We ran r²SCAN+rVV10 on Ga-doped monoclinic Hf₀.₅Zr₀.₅O₂ (P21/c) with Ga on 12.5% of cation sites and charge-compensating vacancies on 3.12% of O sites (in-plane lattice fixed to the polar phase's (111) plane at -2% biaxial strain, most stable orientation of this phase, one Hf₁₄Zr₁₄Ga₄O₆₂ special quasirandom structure) (remark: the monoclinic phase is strongly distorted) and found that its volume per cation is 34.10 Å3 and its average biaxial film stress σf (compressive negative) is -1.6 GPa.

We ran PBE0-D3(BJ)//ωB97X-D3(BJ) (ωB97X-V for some structures) on the gas-phase formation of MoH(O)F₃ and Al(CH₃)₂F from MoOF₄ and AlH(CH₃)₂ via ligand exchange (remark: not checked against measurements) and found that its singlet TS enthalpy at 298 K with respect to the isolated reactants (step 2 of 2) is -91.5 kJ mol⁻¹.